First-principles data

r2SCAN+rVV10 predicts that Cr3O12RbTl2 (C2/m, #12) has a frequency of the lowest Γ-point optical mode of 3 1/cm and a frequency of the highest optical mode at the Γ point (LO–TO splitting included) of 1027 1/cm.

r2SCAN+rVV10 gives AsGeSe (Amm2, #38) a frequency of the lowest Γ-point optical mode of 35 1/cm and a frequency of the highest optical mode at the Γ point (LO–TO splitting included) of 329 1/cm.